Calculated properties

According to r2SCAN meta-GGA, Na4HgAs2 in R-3m, No. 166 has a hole mass (harmonic mean over directions) of 0.678 m_e.